{"formula": "B3 aluminum monophosphide", "xc": "AFQMC on cohesion (against r2SCAN)", "cohesive energy correction ΔE_coh from AFQMC [eV per atom]": 0.09}
{"formula": "tetragonal AlAsO4 (aluminum orthoarsenate)", "sg": "I41md", "xc": "AFQMC on cohesion (against r2SCAN)", "cohesive energy correction ΔE_coh from AFQMC [eV per atom]": 0.05}
{"formula": "tetragonal CsAgH2", "sg": "P4/mmm", "xc": "AFQMC on cohesion (against r2SCAN)", "cohesive energy correction ΔE_coh from AFQMC [eV per atom]": 0.02}
{"formula": "rhombohedral NaHF2 (sodium acid fluoride)", "sg": "R-3m", "xc": "AFQMC on cohesion (against r2SCAN)", "cohesive energy correction ΔE_coh from AFQMC [eV per atom]": 0.05}
{"formula": "wurtzite AlN", "sg": "P63mc", "xc": "AFQMC on cohesion (against r2SCAN)", "cohesive energy correction ΔE_coh from AFQMC [eV per atom]": 0.03}
{"formula": "Ba3TeO4Cl2", "sg": "Amm2", "xc": "AFQMC on cohesion (against r2SCAN)", "cohesive energy correction ΔE_coh from AFQMC [eV per atom]": -0.05}
{"formula": "orthorhombic CaMgSi (calcium magnesium silicide)", "sg": "Pnma", "xc": "AFQMC on cohesion (against r2SCAN)", "cohesive energy correction ΔE_coh from AFQMC [eV per atom]": -0.16}